DFT results

With r²SCAN, we obtain for WC (#187) (structure type WC, tensile axis ∥ [10-11], other σij = 0) a true axial stress σt under 13.8% tensile strain of 47.4 GPa and a true axial stress σt under 15% tensile strain of 45.9 GPa. Calculations on a surface O atom (bonded to H and Zr, and to Sn of the adsorbate; accepting an H bond from O; 0.4 Å above the adsorbate-free surface's top heavy atom) beside intact adsorbed Sn(NMe2)4 on hydroxylated (-111) surface of monoclinic ZrO2 with 4.5 bridging OH groups per nm² (coverage = 0.75/nm2) with r²SCAN on r²SCAN+rVV10 geometries (remark: a bond of the surface opens) yield a ground-state Bader charge of O of -1.30 e and a final-state partial charge on O from Bader analysis, including the charge of the core hole of -0.82 e. With r²SCAN+rVV10, we obtain for the reaction O-H* + VOCl3 → O-VCl3(OH)* (addition across a double bond) on hydroxylated α-cristobalite SiO2(101) with 4.9 single silanols per nm² (surface cell area 1.63 nm²) a d(H–O) at the TS (bond formed) of 1.46 Å, a d(V–O) at the TS (bond formed) of 1.91 Å, a transition-state interatomic distance of the O–H bond broken in the reaction of 1.05 Å and a minimum possible magnitude of the imaginary frequency at the saddle point of 196 1/cm. With r²SCAN+rVV10//rev-vdW-DF2, we obtain for Rh(CH3C(O)CHC(CH2)O)(acac)2 adsorbed on Rh(111) precovered with 23.5 B per nm² (1.57 nm² cell, acac: acetylacetonate) (remark: the same calculation in rev-vdW-DF2 missed its lab check on clean surfaces; the surface itself rearranges; the layer rearranges into a lower form than its reference; the search may have missed a lower arrangement of the layer; the slab's lower magnetic state isn't used) an adsorption energy difference from the bare surface (positive if weaker) of -0.03 eV.